Computed values

Task: estimate the r2SCAN+rVV10 result for a TaO2(110) [P4_2/mnm]/SrTiO3(100) [Pm-3m] junction.
Answer: minimum interfacial distance 1.89 Å and interfacial dipole 0.538 eV

Q: What does r2SCAN+rVV10 give for a Pt(100) [Fm-3m]/SrZrO3(101) [Pnma] junction?
A: The minimum interfacial distance is 2.07 Å and the interfacial dipole is 1.80 eV.

Task: estimate the r2SCAN+rVV10 result for a Co2FeAl(110) [Fm-3m]/SrZrO3(001) [Pnma] junction, lattice match 2.
Answer: minimum interfacial distance 1.94 Å and interfacial dipole 1.91 eV

Task: estimate the r2SCAN+rVV10 result for an YCu5(0001) [P6/mmm]/GaSb(100) [F-43m] junction, lattice match 4.
Answer: minimum interfacial distance 2.50 Å and interfacial dipole 0.205 eV

Q: What does r2SCAN+rVV10 give for an Al(100) [Fm-3m]/HfSiO4(110) [I4_1/amd] junction?
A: The minimum interfacial distance is 1.84 Å and the interfacial dipole is 0.300 eV.

Q: What does r2SCAN+rVV10 give for a Cu(111) [Fm-3m]/ZnS(111)B [F-43m] junction, lattice match 4?
A: The minimum interfacial distance is 2.30 Å and the interfacial dipole is -0.808 eV.

Task: estimate the r2SCAN+rVV10 result for a Ni3C(01-12) [R-3c]/GeO2(100) [P4_2/mnm] junction.
Answer: minimum interfacial distance 1.86 Å and interfacial dipole -1.03 eV

Q: What does r2SCAN+rVV10 give for a V3B2(100) [P4/mbm]/BaSnO3(100) [Pm-3m] junction?
A: The minimum interfacial distance is 1.97 Å and the interfacial dipole is -0.436 eV.